According to r2SCAN meta-GGA, B₆Hf₂Y in P6/mmm (remark: without LO-TO splitting) has a top zone-centre optical mode of 816 cm-1.

According to SevenNet-l3i5 (machine-learned potential), LuCu2 in Fd-3m has a frequency of the lowest Γ-point optical mode (negative values denote imaginary frequencies) of 88.96 cm-1.

At the MACE-MPA-0 (machine-learned potential) level, Ag₂CdHfSe₂Te₂ in Fmm2 (remark: without LO-TO splitting) shows a top zone-centre optical mode of 203 cm-1.

At the DFT (PBEsol) level, InGa3AlN5 in R3m (+1.6% biaxial strain in the (0001) plane) shows a mean atomic volume of 12.3 A^3/atom.

According to HSE12s, V2GaC in P63/mmc (remark: doubtful: it includes the strain energy of another functional's geometry) has an energy difference ΔE with respect to the R3m phase of -11.87 meV/atom.

According to DFT (PBEsol), Cu₄In₃O₈Y in R-3m has a second-order elastic constant C44 of 16.23 GPa, a maximum phonon frequency at Γ (simulation cell) of 664.0 cm-1, an energy of mixing ΔE_mix (reference states: YCuO₂ and InCuO₂, both in space group R-3m) of 20.30 meV/atom, a polycrystalline Poisson's ratio ν (Hill average) of 0.379, a longitudinal sound velocity vl (polycrystalline) of 5.400 km/s and a transverse wave speed cT in a polycrystalline solid of 2.380 km/s.

According to MACE-MPA-0 (machine-learned potential), BaSrIr4Ge4 in Cmmm (on the lattice of SrCaIr4Ge4) (remark: without LO-TO splitting) has a top zone-centre optical mode of 238 cm-1.

At the HSE06 hybrid DFT level, Cd₂HgLaSi in I4mm shows a density of electronic states g(E) within roughly 0.2 eV on either side of the Fermi level of 0.210 states/eV per atom.